Calculated properties

compound & symmetry & functional & average linear CTE at 300 K (r2SCAN) [10⁻⁶/K] & mean linear CTE (300–1000 K, r2SCAN) [10⁻⁶/K] & Grüneisen γ (300 K, r²SCAN) & constant-volume thermal pressure coefficient at 300 K from the r2SCAN functional [MPa/K] \\
\hline
cubic Laves phase LaAl2 & Fd-3m & r²SCAN+rVV10, quasi-harmonic to first order & 11.2 & 12.0 & 1.34 & 2.36 \\